Computed values

PBE predicts that monoclinic Al$_3$In$_2$As$_5$ (space group C2) ((001)-plane biaxial strain: +2%) has a hole mass (harmonic mean over directions) of 0.110 m_e, an energy relative to the unstrained cell of 6.735 meV/atom and a mean in-plane stress, positive in tension of 2.059 GPa.

LDA predicts that monoclinic HgMg$_3$S$_2$Se$_2$ (space group Cm) (using the Cd$_3$HgS$_2$Se$_2$ cell parameters) (remark: doubtful) has a hole mass (harmonic mean over directions) of 0.463 m_e.

r2SCAN+D3(BJ) predicts that trigonal Sn$_2$Zr$_2$S$_7$Se (space group P3m1) has a hole mass (harmonic mean over directions) of 0.338 m_e.

vdW-DF-cx predicts that orthorhombic Hf$_3$SrBa$_2$O$_9$ (space group Cmmm) (remark: doubtful) has a hole mass (harmonic mean over directions) of 1.216 m_e.

WC predicts that monoclinic Ba$_2$As$_2$O$_5$ (space group P2$_1$/c) (remark: doubtful) has a hole mass (harmonic mean over directions) of 3.165 m_e.

AM05 gives orthorhombic Pb$_2$ScSbO$_6$ (space group Imm2) ((100)-plane biaxial strain: -1.6%) a hole mass (harmonic mean over directions) of 0.653 m_e.

PBE gives cubic ZrTiSrBaO$_6$ (space group F$\bar{4}$3m) a hole mass (harmonic mean over directions) of 1.199 m_e.

PBE predicts that a two-dimensional crystal of GeSe (germanium selenide) (in-plane uniaxial ε = -0.8%, ⊥ shortest lattice translation) (remark: doubtful) has a hole mass (harmonic mean over directions) of 1.604 m_e.

LDA predicts that hexagonal In$_2$PBr (space group P$\bar{6}$m2) has a hole mass (harmonic mean over directions) of 3.132 m_e.

PBE gives MgZnPI (space group P3m1) (at 8 GPa) a hole mass (harmonic mean over directions) of 0.591 m_e.

revTPSS predicts that GeSi15 (space group Amm2) (+1% biaxial strain in the (010) plane) has a hole mass (harmonic mean over directions) of 0.223 m_e.

PBE gives trigonal Zn$_2$SeTe (space group P3m1) a hole mass (harmonic mean over directions) of 0.194 m_e, a shear modulus (Hill average) of 23.44 GPa, a Young's modulus (Hill average) of 60.53 GPa, an elastic constant C11 of 81.35 GPa and an elastic constant C12 of 35.21 GPa.

PBE predicts that a two-dimensional crystal of InS (indium monosulfide) (+1.5% in-plane uniaxial strain perpendicular to the shortest lattice vector, other dimensions fixed) (remark: doubtful) has a hole mass (harmonic mean over directions) of 3.225 m_e.

PBE gives hexagonal AlYSc$_2$O$_6$ (space group P$\bar{6}$m2) (pressure: 16 GPa) (remark: doubtful) a hole mass (harmonic mean over directions) of 1.996 m_e.

PBEsol predicts that rhombohedral Al$_3$GaO$_6$ (space group R$\bar{3}$) (remark: doubtful) has a hole mass (harmonic mean over directions) of 1.942 m_e.

PBE+U predicts that rhombohedral TiSc$_2$PbO$_6$ (space group R32) has a hole mass (harmonic mean over directions) of 5.126 m_e.

r2SCAN predicts that trigonal AlPO$_4$ (aluminium phosphate) (space group P3$_1$21) (using the FePO$_4$ cell parameters) (remark: doubtful) has a hole mass (harmonic mean over directions) of 3.353 m_e.

PBEsol gives tetragonal WMoCaSrO$_8$ (space group I$\bar{4}$) ((001)-plane biaxial strain: +3%) (remark: doubtful) a hole mass (harmonic mean over directions) of 2.615 m_e.

rSCAN predicts that KH2PO3S (space group Cm) (+3% biaxial strain in the (100) plane, other dimensions held) (remark: doubtful) has a hole mass (harmonic mean over directions) of 8.188 m_e.

r2SCAN gives monoclinic MnPS$_3$ (manganese phosphorus trisulfide) (space group C2/m) (remark: doubtful) a hole mass (harmonic mean over directions) of 1.031 m_e.

LDA predicts that monoclinic GeSi$_3$O$_8$ (space group C2/m) ((010)-plane biaxial strain: +2.25%) has a hole mass (harmonic mean over directions) of 1.299 m_e, an energy relative to the unstrained cell of 11.81 meV/atom and a mean in-plane stress, positive in tension of 10.32 GPa.

PBEsol gives cubic Sc$_4$ZnCdO$_8$ (space group F$\bar{4}$3m) (sheared by +4.5% between the [110] and [001] axes) a hole mass (harmonic mean over directions) of 0.937 m_e, an energy relative to the unstrained cell of 6.189 meV/atom and a shear stress of 3.561 GPa.

PBEsol predicts that trigonal InGaBN$_3$ (space group P3m1) has a hole mass (harmonic mean over directions) of 0.387 m_e.

LDA gives tetragonal Zn$_6$STe$_5$ (space group P$\bar{4}$m2) a hole mass (harmonic mean over directions) of 0.189 m_e.

rev-vdW-DF2 gives orthorhombic MoW$_3$S$_8$ (space group Pmm2) ((010)-plane biaxial strain: +0.8%) a hole mass (harmonic mean over directions) of 0.618 m_e.

PBEsol predicts that monoclinic Cd$_2$SSe (space group Pm) has a hole mass (harmonic mean over directions) of 0.234 m_e.

MS2 predicts that SbTaO4 (space group Cmmm) has a hole mass (harmonic mean over directions) of 1.175 m_e.

PBE gives sinoite (disilicon dinitride oxide) (+2% uniaxial deformation along [100], cell otherwise fixed) a hole mass (harmonic mean over directions) of 1.998 m_e, an energy relative to the unstrained cell of 4.557 meV/atom and a uniaxial stress, positive in tension of 6.297 GPa.

GFN1-xTB (tight binding) gives Mo2SSe3 (space group P-6m2) (-0.5% biaxial strain in the (0001) plane) (remark: doubtful: it relaxed to a cell whose proportions differ from the given one's by over 8%) a hole mass (harmonic mean over directions) of 1.516 m_e, an energy relative to the unstrained cell of 0.438 meV/atom and a mean in-plane stress, positive in tension of -0.774 GPa.

WC predicts that cubic Cs$_2$ClBr (space group Fm$\bar{3}$m) has a hole mass (harmonic mean over directions) of 1.143 m_e.

r2SCAN+D3(BJ) gives monoclinic Ga$_6$PAs$_5$ (space group Cm) ((001) in-plane biaxial strain of -2.25%, no out-of-plane cell relaxation) a hole mass (harmonic mean over directions) of 0.147 m_e.

r2SCAN gives Mg2GeHfO6 (space group R3) (remark: doubtful) a hole mass (harmonic mean over directions) of 1.668 m_e.